Calculated properties

With r²SCAN, we obtain for monoclinic PdRuIrNiSi8 (P2/m) an average distance from Ru to its 8 nearest neighbors of 2.415 Å and an average distance from Pd to its 8 nearest neighbors of 2.494 Å. Calculations on orthorhombic Co2RuNi2Si10 (Imm2) with GGA-PBE yield an average distance from Ru to its 8 nearest neighbors of 2.431 Å.